Simulation summary

formula; space group; case; measured; method; remark; result
WTi2VSe8; Cmm2; -; -; DFT (PBEsol); -; volume 21.1 Å³ per atom
W3MoS5Se3; Pm; P = 6 GPa; -; rev-vdW-DF2; -; volume 17.4 Å³ per atom
K2Sb2Co2O7; C2/m; -; -; PBE+U; -; volume 19.1 Å³ per atom
Ce3TiO8; C2/m; -; -; DFT (PBEsol); -; elastic Debye temperature 378.9 K
beta-CsCl; -; -; "refractive index = 1.534 (at 589 nm, 6-coordinate polymorph); CsCl (phase not stated): electronic permittivity = 2.6 (square of refractive index, labelled sodium D line)"; PBE+D3(BJ); -; "mean electronic relative permittivity 2.426; long-wavelength refractive index (mean over directions) 1.558; birefringence (extraordinary less ordinary index) 0.000"
B1 MgTe; -; -; -; r2SCAN meta-GGA; -; "shear modulus (Hill average) 33.98 GPa; Young's modulus (Hill average) 83.12 GPa; Poisson's ratio (Hill average) 0.223; longitudinal speed of sound in a polycrystal 4.461 km/s; transverse speed of sound in a polycrystal 2.663 km/s; elastic Debye temperature 295.0 K"
MoReS4; P-6m2; -; -; rev-vdW-DF2; -; volume 17.7 Å³ per atom
PtNi3Ti2Si2; Pm; -; -; DFT (PBEsol); -; volume 12.7 Å³ per atom
ordered LaMg1.5Cd2.5; Amm2; -; -; MS2; doubtful: it includes the strain energy of another functional's geometry; formation energy -0.19 eV per atom
Ti2N; R-3m; -; Ti2N (P42/mnm): density = 4.913 g/cm³ (X-ray density); DFT (PBEsol); -; "lattice constant a 2.990 Å; lattice constant c 14.16 Å; density 4.986 g/cm³; mean distance to the nearest neighbour 2.056 Å"
Sn2GeSiO8; Pm; +3% biaxial strain in the (001) plane, other dimensions held; -; DFT (PBEsol); -; "mean distance to the nearest neighbour 1.930 Å; shortest distance from Si to its first shell of neighbours 1.781 Å; longest distance from Si to its first shell of neighbours 1.959 Å"
ordered MoS1.5Te0.5; P3m1; -1.5% equibiaxial strain in (0001); -; vdW-DF2; -; mean electron effective mass 0.69 electron masses
InGa2P2As; Imm2; -; -; GW (G0W0 from PBE); -; calculated band gap 1.49 eV
Sr2CaTi2O7; I4mm; +0.75% equibiaxial strain in (100); -; revPBE; -; hole mass (harmonic mean over directions) 1.394 m_e
SrMg2; Fd-3m; -; -; r2SCAN meta-GGA; -; density of states within about 0.4 eV of the Fermi level 0.694 states/eV per atom
Bi2Te2Se; -; freestanding sheet, biaxial in-plane strain ε = +1%; -; WC; doubtful; ionization potential 6.21 eV
ScBiMn2O6; R3; +1.2% uniaxial strain along [0001]; -; DFT (PBE); -; largest spin moment on one atom 3.494 μB
TiZn; R-3m; -; -; PW91; -; formation energy -0.04 eV per atom
InAlS3; R-3; -; -; mBJ; -; hole mass (harmonic mean over directions) 0.845 m_e
Sn3HfZr2O9; Cmmm; -; -; DFT-LDA; -; mean electron effective mass 0.26 electron masses
MnHgPb; P-43m; -; -; DFT (PBE); -; volume 24.5 Å³ per atom
Ag3NiB3O7; P-1; -; -; PBE+U; -; formation energy -1.78 eV per atom
TiSiC2; R3m; -; -; DFT (PBEsol); -; "density 3.582 g/cm³; mean distance to the nearest neighbour 1.927 Å; lattice constant a 3.169 Å; lattice constant c 15.99 Å; mean distance from the Ti site to its 4 nearest neighbours 2.010 Å"
ordered Sc0.5In0.5N; P3m1; -; -; HSE06 hybrid DFT; -; calculated band gap 2.63 eV